Simulation summary

| crystal | space group | case | method | result | experiment |
|---|---|---|---|---|---|
| HfSi$_3$C$_2$Ge$_2$ | P3m1 | at 8 GPa | PBE | unit-cell edge length a 3.065 Å; unit-cell edge length c 13.97 Å; volumetric mass density 6.310 g/cc; nearest-neighbor distance averaged over all atoms 2.113 Å; distance from germanium to the closest atom in its first coordination shell 2.381 Å; largest Ge–ligand distance in the first coordination shell 2.640 Å | - |
| NiAs-type chromium(II) telluride | - | - | r2SCAN | unit-cell edge length a 4.127 Å; unit-cell edge length c 6.438 Å; volumetric mass density 6.281 g/cc; nearest-neighbor distance averaged over all atoms 2.875 Å; distance from tellurium to the closest atom in its first coordination shell 2.875 Å; largest Te–ligand distance in the first coordination shell 2.875 Å | a = 3.978, c = 6.228 Å (NiAs type, 298 K) |